Simulation summary

Q: What does r2SCAN give for Ca on Hf's site next to In on Hf's site in monoclinic HfO2 [P21/c]?
A: The E<sub>bind</sub> (Ca<sub>Hf</sub><sup>2-</sup> + In<sub>Hf</sub><sup>-</sup> -> (Ca<sub>Hf</sub>-In<sub>Hf</sub>)<sup>3-</sup>, > 0 is attractive) is -0.33 eV.

Q: What does HSE06 give for La on Zr's site next to Sc on Zr's site in monoclinic ZrO2 [P21/c]?
A: The E<sub>bind</sub> (E<sub>F</sub> at midgap, > 0 is attractive) is -0.10 eV and the E<sub>bind</sub> (E<sub>F</sub> at the CBM, > 0 is attractive) is -0.10 eV.